DFT results

Mo2C (dimolybdenum carbide) (Pnnm, orthorhombic)
functional: r²SCAN
remark: doubtful: the average over energy may be far from the value at the Fermi level itself, and can even change the other way
density of states within about 0.4 eV of the Fermi level: 0.566 states/eV per atom